crystal, symmetry, system, theory, remark, result
Cu3SSe2, Cmcm, "P at the Se position, substitution level 1/12", DFT (r2SCAN), -, density of states within about 0.4 eV of the Fermi level 0.365 states/eV per atom
ThSc3As4, Pm-3m, "neutral Sc vacancy, 32-atom cell", DFT (LDA), -, density of states within about 0.4 eV of the Fermi level 0.244 states/eV per atom
Nb3MoCo8, P-4m2, -, DFT (r2SCAN), -, density of states within about 0.4 eV of the Fermi level 1.017 states/eV per atom; spin polarisation near the Fermi level -10.53 %; largest spin moment on one atom 1.694 μB
Mn3Fe3Sb2P, P-6, -, DFT (PBEsol), doubtful: it relaxed to a cell whose proportions differ from the given one's by over 8%, density of states within about 0.4 eV of the Fermi level 0.697 states/eV per atom; spin polarisation near the Fermi level -27.90 %; largest spin moment on one atom 2.984 μB; energy of mixing from MnFeP and MnFeSb in the P-62m structure 1.585 meV/atom
ordered Ta0.25Nb0.75N, P-6m2, "S at the N position (next to 6 Nb), substitution level 1/16", vdW-DF-cx, -, density of states within about 0.4 eV of the Fermi level 0.111 states/eV per atom
MoPt3SSe4Te3, Pm, -, DFT (LDA), -, density of states within about 0.4 eV of the Fermi level 0.616 states/eV per atom
gamma-MoC, P-6m2, "Mn at the Mo position, Mn doping level: 25%", DFT (r2SCAN), -, density of states within about 0.4 eV of the Fermi level 0.283 states/eV per atom
ScTaC2, R-3m, "neutral O interstitial, 28-atom cell", DFT (PBEsol), -, density of states within about 0.4 eV of the Fermi level 0.191 states/eV per atom
TaNbCN, P3m1, "H at the N position, H doping level: 25%", DFT (PBE), -, density of states within about 0.4 eV of the Fermi level 0.441 states/eV per atom
OsO3, Pm-3m, -, DFT (r2SCAN), doubtful, density of states within about 0.4 eV of the Fermi level 0.343 states/eV per atom
Cd2SSe, R-3m, "Br substituting for Se, 25% Br", DFT (PBE), doubtful, density of states within about 0.4 eV of the Fermi level 0.096 states/eV per atom
CaCo2As2, I4/mmm, "neutral Ca vacancy, 25-atom cell", DFT (PBE), -, density of states within about 0.4 eV of the Fermi level 0.666 states/eV per atom; spin polarisation near the Fermi level 11.20 %; net spin moment of the cell 6.007 μB; largest spin moment on one atom 0.601 μB
CsCl-type LiHg, Pm-3m, -, AM05, -, density of states within about 0.4 eV of the Fermi level 0.308 states/eV per atom
ordered Sn0.5Ge0.5, R-3m, -, optB88-vdW, -, density of states within about 0.4 eV of the Fermi level 0.181 states/eV per atom
Ge2SbGaTe5, P3m1, "Si substituting for Sb, 1 in 4", r2SCAN+rVV10, -, density of states within about 0.4 eV of the Fermi level 0.304 states/eV per atom
BaTaS3, P63/mmc, "neutral Ta vacancy, 30-atom cell", DFT (PBE), doubtful, density of states within about 0.4 eV of the Fermi level 0.105 states/eV per atom